{"compound": "amorphous Al2O3 bearing F, in a rearranged configuration", "system": "one impact of a neutral 35 eV Ar atom, θ = 0°, impact point 0.1 Å from the topmost atom, F, trajectory 0.07 Å from F sitting 1.3 Å above the top and 0.98 Å from top-level Al, T = 0 K, depth measured downward from the host's top atom, negative above it", "method": "r2SCAN molecular dynamics", "remark": "one trajectory, not a mean; a learned potential made the glass", "projectile nearest-neighbour distance after 51.5 fs [Å]": 2.75, "projectile nearest-neighbour distance after 75.9 fs [Å]": 2.51, "projectile nearest-neighbour distance after 149.3 fs [Å]": 2.25, "projectile nearest-neighbour distance after 175.1 fs [Å]": 3.25, "projectile nearest-neighbour distance after 199.8 fs [Å]": 3.53, "projectile nearest-neighbour distance after 251.7 fs [Å]": 3.18}
{"compound": "α-quartz SiO2(0001) bearing 9.7 nm⁻² geminal silanols, OH-to-F exchanged at 9.7 nm⁻²", "system": "one impact of a neutral 25 eV Ar atom, normal incidence at 0 K, aimed 0.1 Å off the highest Si, the path missing an F 1.3 Å above the top by 0.91 Å and a top-level Si by 0.10 Å, z measured downward from the host's highest atom, negative above it", "method": "r2SCAN molecular dynamics", "remark": "one trajectory, not a mean", "projectile nearest-neighbour distance after 1.2 fs [Å]": 3.25, "projectile nearest-neighbour distance after 7.1 fs [Å]": 2.64, "projectile nearest-neighbour distance after 13 fs [Å]": 2.06, "projectile nearest-neighbour distance after 20.4 fs [Å]": 1.67, "projectile nearest-neighbour distance after 29.8 fs [Å]": 1.93, "projectile nearest-neighbour distance after 44.2 fs [Å]": 2.00}
{"compound": "silicon (111) terminated atop every surface silicon atom by hydrogen, with 5.2 hydrogen per nm² exchanged for fluorine", "system": "one impact of a neutral 25 eV Ar atom, normal incidence at 0 K, aimed 0.1 Å off the highest Si, the path missing an H 1.5 Å above the top by 0.10 Å and a top-level Si by 0.10 Å, z measured downward from the host's highest atom, negative above it", "method": "r2SCAN molecular dynamics", "remark": "one trajectory, not a mean", "projectile nearest-neighbour distance after 1.2 fs [Å]": 2.95, "projectile nearest-neighbour distance after 7.1 fs [Å]": 2.31, "projectile nearest-neighbour distance after 13 fs [Å]": 1.74, "projectile nearest-neighbour distance after 19 fs [Å]": 1.34, "projectile nearest-neighbour distance after 22.2 fs [Å]": 1.26, "projectile nearest-neighbour distance after 26.6 fs [Å]": 2.02}
{"compound": "bare m-HfO2(-111) surface", "system": "one impact of a neutral 25 eV Kr atom, normally incident, aimed 0.80 Å from O at depth 1.2 Å and 1.59 Å from Hf at depth 1.2 Å, substrate temperature 0 K, depths relative to the highest substrate atom, negative above it", "method": "r2SCAN molecular dynamics", "remark": "one trajectory, not a mean", "projectile nearest-neighbour distance after 48.9 fs [Å]": 1.95, "projectile nearest-neighbour distance after 69.3 fs [Å]": 2.21, "projectile nearest-neighbour distance after 138.4 fs [Å]": 2.83, "projectile nearest-neighbour distance after 186.4 fs [Å]": 2.92, "projectile nearest-neighbour distance after 234.4 fs [Å]": 3.36, "projectile nearest-neighbour distance after 280.3 fs [Å]": 3.87}